With r2SCAN+rVV10, we obtain for melt-quenched amorphous silicon aluminum oxynitride (Al/(Si+Al) = 0.25, N/(N+O) = 0.47) (remark: a learned potential made the glass) a mean Born effective charge of aluminum of 2.74 e, a mean Born effective charge of nitrogen of -2.23 e, a mean Born effective charge of oxygen of -1.90 e and a mean Born effective charge of silicon of 3.23 e.